According to DFT (r2SCAN), Nd2Fe9Al8 in R-3m has a crystallographic density D_x of 5.87 g/cm3, a decomposition energy (negative if stable) of 51 meV atom⁻¹ and a N(E_F) of 0.47 per eV per atom.
At the DFT (r2SCAN) level, gamma titanium monoaluminide shows a crystallographic density D_x of 3.86 g/cm3, a decomposition energy (negative if stable) of -21 meV atom⁻¹, a cohesive energy per atom of 4.58 eV/atom and a N(E_F) of 0.75 per eV per atom. In experiments on TiAl (L1_0, P4/mmm), the cohesive energy is 4.51 eV per atom. In experiments on TiAl (γ, tetragonal, P4/mmm), the density is 3.84 g/cm³.